According to LAK, ordered PbHf$_{0.5}$Ti$_{0.5}$O$_{3}$ (P4mm, no. 99) has a theoretical band gap of 3.01 eV.
According to PBE0@PBE, a 2D sheet of BiSb$_{3}$Se$_{2}$Te$_{4}$ (Cm, no. 8) (2 layers) has a theoretical band gap of 1.08 eV.